First-principles data

HSE06 ΔSCF on r²SCAN+rVV10 geometries predicts that a surface Hf atom (bonded to 6 O, and to O of the adsorbate; 1.1 Å below the adsorbate-free surface's top heavy atom) beside intact adsorbed iPrOH on OH-terminated m-HfO2(001) (7.6 bridging OH nm⁻²) (coverage 0.95 per nm²) (remark: its lab check passed, but had no case like this; less sure for a transition metal in a compound) has a XPS chemical shift of Hf 4f7/2 from the substrate component of 0.05 eV.
r²SCAN+rVV10 predicts that the band of the O-H stretch of hydrogen-bonded OH bonded to three Al (3 modes per cell) at the reacting site before the step O-H* + SiMe3(NMe2) → O-SiMe3* + HNMe2 on hydroxylated alpha-Al2O3 (1-102) carrying 4.1 × 10¹⁴ terminal and 4.1 × 10¹⁴ bridging OH per cm² (1.2 nm² cell) (remark: not checked against measurements) has an IR intensity per cell with the field normal to the surface of 440 km/mol.
HSE06 predicts that a defect pair of silicon-site aluminum and silicon-site carbon in α-quartz silica (in its lowest form at each charge) (remark: not checked against measurements) has a ΔV_rel (q = +1, E_F = E_V) of -3.2 Å³ and a V_rel (q = +1, E_F = CBM) of 13.7 Å³.
HSE06 gives zirconium-site barium in baddeleyite (zirconia) (charge -1, spin 1/2, about C1 symmetry, nucleus: Zr with 7 O at 2.02 to 2.35 Å, 2.14 Å from the atom with the most spin) (remark: this charge is never the stable one; the isotropic part is numerically unsure by about 3 MHz; the isotropic part lacks core polarization) a smallest-magnitude principal value of the ⁹¹Zr hyperfine tensor of 2.59 MHz, an A(⁹¹Zr) principal value (middle in magnitude) of 2.64 MHz and a zirconium-91 principal hyperfine coupling (largest in magnitude) of -4.05 MHz.
HSE06 predicts that substitutional silver in silicon (remark: unreliable, as a larger cell changes the relaxation energy greatly) has a structural relaxation energy after a defect of charge -1 captures a hole of 0.15 eV.
LC-ωPBE-D3(BJ)/SMD//B3LYP-D4 with no outer waters predicts that the aqueous conversion of [VO(C6H6O7)(OH)(H2O)] (distorted octahedral, singlet, ligand bound by 1 alcohol O and 2 carboxyl O, protonated at carboxyl O ×2) to [VO(C6H6O7)(OH)(H2O)] (octahedral, singlet, ligand bound by 1 alcohol O and 2 carboxyl O, protonated at carboxyl O ×2) (ligand, in any protonation state: citrate) (remark: not checked against measurements) has a Gibbs energy change under standard-state conditions at 25 °C of 12.2 kJ/mol.